compound; space group; method; E_form [eV per atom]
CsBrO4; I41/amd; r²SCAN; -0.4